DFT results

1. hexagonal hafnium (Hf) (space group P6₃/mmc), Ni on Hf's site at the I2 stacking fault on (0001): RPBE on r2SCAN geometries (remark: not checked against measurements; the reference site may not be converged; a lower structure may be missing) segregation energy (on the site nearest the fault plane, negative if bound) -0.106 eV, segregation energy (on the lowest site near the fault, negative if bound) -0.153 eV
2. adlayer of cod on Al/Cu-terminated θ-CuAl2(101), 1.88 nm² cell, cod: 1,5-cyclooctadiene: RPBE//rev-vdW-DF2 (remark: not checked against measurements; lies above a mixture of thinner and denser layers in rev-vdW-DF2) mean adsorption energy per adsorbate (negative if bound) (1.1 per nm²) 0.51 eV, mean adsorption energy per adsorbate (negative if bound) (2.7 per nm²) 0.77 eV
3. gallium zinc oxide (amorphous, 5 Ga per 1 Zn), O atom (bonded to 3 Ga at 1.80 to 2.01 Å) (the lower in coupling of 2 such), undefected host, quenched structure no. 6: LAK on r2SCAN geometries (remark: such values missed their lab check; a learned potential made the glass) quadrupole coupling C_Q of ¹⁷O 4.04 MHz
4. reaction ScSi(s) + SiHCl3(g) → ScCl3(s) + 2 Si(s) + 1/2 H2(g): r2SCAN+rVV10//rev-vdW-DF2 (remark: not checked against measurements) electronic reaction energy -3.02 eV, reaction free energy with each gas at 1 bar (200 °C) -2.43 eV, reaction free energy with each gas at 1 bar (300 °C) -2.31 eV, reaction free energy with each gas at 1 bar (400 °C) -2.20 eV
5. P21/c HfO₂ with 6.25% of the cations replaced by Sr and 6.25% by W, stress-free, Hf₂₈Sr₂W₂O₆₄ SQS supercell, one configuration: HSE mean static permittivity (at fixed strain) 19.7, lowest principal static permittivity (at fixed strain) 15.9, middle principal static permittivity (at fixed strain) 20.4, highest principal static permittivity (at fixed strain) 22.7
6. diffusion of the pair of substitutional C and a vacancy on Si sites along the (211) twin boundary in C11b WSi2: GGA-PBEsol (remark: not checked against measurements) migration barrier (along [1-20]) 1.63 eV, migration barrier (along [21-5]) 1.63 eV, migration barrier in the easiest direction minus the bulk's -0.29 eV
7. gallium zinc oxide (amorphous, 1 Ga per 5 Zn), O atom (bonded to 2 Ga and 1 Zn; 3.28 Å from the defect) at an O vacancy holding one H (charge +1; as H on metal; the missing O was bonded to 1 Ga and 3 Zn; nearest metals Ga at 1.8 Å, Zn at 2.1 Å, Zn at 2.6 Å, Zn at 2.8 Å and Ga at 3.2 Å): r²SCAN (remark: such values missed their lab check; a learned potential made the glass; the sign means little, as η is near 1) quadrupole coupling C_Q of ¹⁷O -4.86 MHz, field-gradient asymmetry η 0.95
8. interface model 3 of SiO₂ on Si(001), Si dangling bond (backed by three Si, a centre of the Pb family) near the interface, 0.9 Å into the Si from interface 1, total charge 0, reaction: Si-H + H2O → Si-OH + H2: HISS (remark: one path at one site in one model; not checked against measurements) energy of the transition state relative to the neutral passivated site alone and H2O in the gas 1.68 eV, energy of the final state relative to the neutral passivated site alone and H2O in the gas -0.26 eV
9. amorphous In-Ga-Zn-O (In:Ga:Zn = 2:1:2), O atom (neighbours Ga at 1.93 Å (which has 3 O), In at 2.06 Å (5 O), In at 2.08 Å (4 O); 2.99 Å from the defect) at an O vacancy (charge 0; the missing O was bonded to 1 In, 1 Ga and 1 Zn; nearest metals Ga at 1.7 Å, Zn at 1.8 Å, Zn at 2.6 Å, In at 2.9 Å and Ga at 3.7 Å): r²SCAN (remark: such values missed their lab check; a learned potential made the glass) quadrupole coupling C_Q of ¹⁷O 5.44 MHz, field-gradient asymmetry η 0.23
10. gas-phase ligand-exchange reaction SnH₂(CH₃)₂ + AlH₃ → SnH₃(CH₃) + AlH₂(CH₃): transition-state theory with Eckart tunneling on ωB97M-V//ωB97X-D3(BJ) (remark: not checked against measurements) log10 of the rate constant in cm³ molecule⁻¹ s⁻¹ (100 °C, high-pressure limit) -19.2, log10 of the rate constant in cm³ molecule⁻¹ s⁻¹ (200 °C, high-pressure limit) -18.1, log10 of the rate constant in cm³ molecule⁻¹ s⁻¹ (300 °C, high-pressure limit) -17.3, log10 of the rate constant in cm³ molecule⁻¹ s⁻¹ (400 °C, high-pressure limit) -16.7
11. 4H-SiC(000-1) with one H on each top C atom, etch step (*Si)3CH + I(g) → (*Si)3C• + HI(g) (I• taking H), surface area of 0.98 nm² per cell: r2SCAN+rVV10 (remark: on the hexagonally stacked one of this polytype's two terraces; the gas has taken charge in one state, which semilocal DFT tends to put too low; without the halogen atom's spin-orbit coupling) zero-point correction to the adsorption energy before reaction -0.01 eV
12. the reaction CO2* → CO* + O* on Ru(10-15) precovered with 8.9 CO per nm², 1.35 nm² cell: RPBE//rev-vdW-DF2 (remark: the layer rearranges into a higher form than its reference, and a lower one may exist; the search may have missed a lower arrangement of the layer) reverse activation barrier from the separately adsorbed products 0.91 eV, energy of the transition state less that on the clean surface, both relative to the gas 1.35 eV
13. monoclinic IGZO (InGaZnO₄) (space group P2/m), Zn antisite on the Ga site neighboring a W substitutional on In (Zn_Ga–W_In), Ga and Zn ordered in rows, charge +1, spin 1/2, on the In site with 6 O at a mean 2.19 Å, about C1 symmetry, nucleus: Zn with 4 O at 1.96 to 2.04 Å, 3.61 Å from the atom with the most spin: DD-PBE0 on HSE06 geometries (remark: the isotropic part lacks core polarization) isotropic ⁶⁷Zn hyperfine coupling a 5.16 MHz, axial ⁶⁷Zn hyperfine coupling b (A∥ = a + 2b) 0.29 MHz
14. formation of Hhfac* and CH₃O* from hfac* and CH₃OH* on Ir(211), Hhfac: hexafluoroacetylacetone (enol), hfac: hexafluoroacetylacetonate: rev-vdW-DF2 (remark: this method missed its lab check) activation barrier from the separately adsorbed reactants 0.18 eV
15. substitutional Al at the Si site near the interface between SiO₂ and the polar faces of 4H-SiC, Si face ((0001)) of 4H-SiC in contact with SiO₂, interface 1, 0.6 Å in on the 4H-SiC side, 3 C + 1 O neighbours bonded: HSE (remark: one site in one model; this method missed its lab check) vertical level above valence band of 4H-SiC (charge 0 to -1) 0.71 eV, relaxation energy after the vertical transition (charge 0 to -1) 0.43 eV, mass-weighted displacement ΔQ between the charge states (0/-1) 1.0 amu^½ Å
16. a 4-atom Cu cluster on bare GaAs(110), lowest form found, unreacted with the surface: r2SCAN+rVV10 (remark: this method missed its lab check; an atom lies within the surface; includes a change of depth between the clusters; the intact adatom is only metastable; rests on an intact structure that is metastable against reacting with the surface) energy to detach one atom as an isolated adatom 1.22 eV
17. aqueous oxidation of the Si-Sb bond of Si(OH)3-SbH2 (a cluster model of antimony-doped silicon) by peracetic acid, concerted oxidation with 3 additional explicit waters, etchant concentration 1 mol L⁻¹: B3LYP-D4/C-PCM (remark: this method missed its lab check) Gibbs energy rise at 25 °C (between the two points that set ωB97M-V's barrier) 72.8 kJ/mol
18. cubic diamond (carbon), H on a lattice site (H_C), neutral, off-center H, 1 unpaired electron: PBEsol (partly with r2SCAN force constants) + T-matrix (remark: not checked against measurements; leaves out scattering by the defect's spin or reorientation; from a small supercell, whose images affect the defect strongly) lowest resonant phonon-scattering frequency (sharp or broad, from the scattering phase shifts) 11 THz
19. Sn at the coincidence interface of Rh(111) with Ta-terminated WC-type TaN(0001), one solute atom per 1.00 nm², matched at 16:13 surface cells, rotated by 13.9°, TaN strained by 1.5% and 1.5%: r²SCAN (remark: not checked against measurements; an idealized interface, with no sites tried inside the TaN; the host has moments that may be an artifact; the conductor would break within itself first) free-surface segregation energy from a substitutional site in bulk Rh (negative if bound) (solute on the Rh fracture surface) -1.45 eV
20. pristine monoclinic HfO₂(001), surface Hf atom (bonded to 4 O, and to O of the adsorbate; 0.8 Å below the adsorbate-free surface's top heavy atom) beside intact adsorbed HCOOH, θ = 0.95 nm⁻²: PBEsol ΔSCF on r2SCAN+rVV10 geometries (remark: its lab check passed, but had no case like this; the surface is metastable, as it has a lower form; its calibration, in a metal, may not carry over; at best metastable, as a reacted form is lower; a bond of the surface opens; less sure for a transition metal in a compound) core-level Hf 4f7/2 binding energy (from the vacuum level of the adsorbate-free surface, calibrated to one measured line) 21.64 eV
21. elementary step Hf(NH₂)F₂* → HfF₂* + NH₂* on HfN(100) with mixed Hf/N termination: RPBE//rev-vdW-DF2 activation barrier from the adsorbed reactant 1.26 eV
22. 6-atom cobalt cluster adsorbed on the α-cristobalite SiO₂(101) surface bearing 2.4 trimethylsiloxy and 2.4 OH groups per nm², lowest-energy isomer identified, without surface reaction: rev-vdW-DF2 (remark: the same calculation in r2SCAN+rVV10 missed its lab check; may include a change of the surface itself; an atom lies within the surface; a lower flat form between the capping groups may have been missed; rests on an intact structure that is metastable against reacting with the surface; the flat form may be barely stable, or a saddle; the flat form isn't level) energy per atom relative to the bulk metal 2.24 eV, binding energy per atom against free atoms (positive if bound) 2.93 eV, energy to split into adsorbed clusters of 4 and 2 atoms 3.69 eV, energy to split into adsorbed clusters of 3 and 3 atoms 3.69 eV
23. *RhCl(CO)₂ → *Rh(CO)₂ + *Cl on Rh(211) predosed with silicon to 3.7 atoms nm⁻², in-plane cell area 1.07 nm²: r2SCAN+rVV10//rev-vdW-DF2 (remark: the same calculation in rev-vdW-DF2 missed its lab check on clean surfaces' barriers; no saddle, as the path falls straight to the products; the slab's lower magnetic state isn't used; the top lies below the separated reactants or products) energy of the proposed path's top relative to the gas-phase reactant -5.16 eV
24. indium gallium oxide (amorphous, 2 In per 1 Ga), In atom (neighbours O at 2.06, 2.11, 2.17 and 2.24 Å; H at 1.88 Å; nearest metal Ga at 3.22 Å; 1.88 Å from the defect) at an O vacancy holding two H (charge 0; as two H on metals; the missing O was bonded to 4 In; nearest metals In at 2.2 Å, In at 2.2 Å, In at 2.3 Å, In at 2.4 Å and Ga at 3.7 Å): LAK on r2SCAN geometries (remark: such values missed their lab check, which had only other elements; a learned potential made the glass) quadrupole coupling C_Q of ¹¹⁵In 142 MHz, field-gradient asymmetry η 0.55
25. short-circuited Ru(0001)/Hf₀.₅Zr₀.₅O₂(111)/Ru(0001) capacitor with a polar Pca2_1 film, 6 cation planes thick, ordered alloy, hcp Ru strained to fit the film, abrupt single-domain model, polarization counted from cubic fluorite, with V in place of all the outermost cations and 1/2 O added for each outermost cation at its top interface, polarized toward the top interface: r2SCAN+rVV10 (remark: not checked against measurements; sensitive to spin; the film became distorted at an interface) electric displacement field in the film's middle 43.9 μC/cm²
26. a regular Ge-Ge bond with added 2 H near the interface of GeO2 on Ge(001) (model 2), 0.0 Å into the Ge from interface 1: HSE (remark: one site in one model; the defect moves or rebonds away from this site; not checked against measurements) passivation reaction energy (negative if exothermic) exchanging atoms with H2 molecules (Fermi level at mid-gap of Ge) -0.22 eV
27. WF₆/RuO₂(110), clean surface, non-dissociative adsorption, θ = 0.85 nm⁻²: r2SCAN+rVV10 (remark: this method missed its lab check; partly dissociated, with a bond stretched by over 18%; the slab's magnetism is unchecked; the slab's magnetism is probably much exaggerated) adsorption energy (negative if bound) -1.50 eV
28. elementary step SiH₃SiHSiH₃* → SiH₃SiH* + SiH₃* on Ti₅Si₃(0001) with mixed Si/Ti termination: optB88-vdW//rev-vdW-DF2 (remark: not checked against measurements; the program warned about an electronic state) reaction energy (each species adsorbed separately) -1.11 eV
29. β-Ga₂O₃ (010) surface without adsorbates, surface Ga atom (bonded to 3 O, and to F of the adsorbate; 0.1 Å below the adsorbate-free surface's top heavy atom; one of 3 alike) beside reacted NF3 (split into NO (with O from the slab, with no bond to the surface) and 3 × F (on Ga)), θ = 0.73 nm⁻²: HSE06 ΔSCF on r2SCAN+rVV10 geometries (remark: its lab check passed, but had no case like this; the surface is metastable, as it has a lower form; other products may be lower) core-level Ga 2p3/2 binding-energy shift (relative to the substrate's own line) 0.42 eV
30. germanium (Ge), S on a lattice site neighboring S on a lattice site (S_Ge–S_Ge), at the experimental lattice parameters, charge state +2: r²SCAN (remark: such values missed their lab check; one k-point can split like atoms by about 0.3 eV) initial-state Ge 2p binding-energy shift from the perfect crystal (mean over 6 atoms 3.2 Å from the defect's centre) 0.98 eV, initial-state Ge 2p binding-energy shift from the perfect crystal (mean over 4 atoms 4.1 Å from the defect's centre) 0.47 eV, initial-state Ge 2p binding-energy shift from the perfect crystal (mean over 6 atoms 5.2 Å from the defect's centre) 0.30 eV
31. anatase (titania), Co substitutional on Ti (Co_Ti), charge +2, spin 3/2, about C1 symmetry, nucleus: O with 1 Co at 1.85 Å and 2 Ti at 1.97 Å, 1.85 Å from the atom with the most spin: DD-PBE0 on HSE06 geometries (remark: a lower, rearranged state exists) isotropic ¹⁷O hyperfine coupling a -2.28 MHz, axial ¹⁷O hyperfine coupling b (A∥ = a + 2b) 2.56 MHz, quadrupole coupling eQVzz/h of ¹⁷O -6.29 MHz, net spin on the atom (in its Voronoi cell) 0.038 electrons
32. amorphous In-Ga-Zn oxide (In:Ga:Zn = 5:1:6), O atom (bonded to 1 In, 1 Ga and 1 Zn; to 1 In, 1 Ga and 2 Zn without the defect; 2.04 Å from the defect) at interstitial H (charge -1; as a hydroxyl; nearest metals Zn at 2.3 Å, In at 2.5 Å, Ga at 2.8 Å, In at 3.0 Å and Zn at 3.2 Å): HSE06 on r2SCAN geometries (remark: such values missed their lab check; a learned potential made the glass; it may ionize in a larger cell; metals trap two of the electrons, and in HSE06 such forms are almost never as stable as charge +1; includes a lasting rearrangement of the glass) quadrupole coupling C_Q of ¹⁷O 4.70 MHz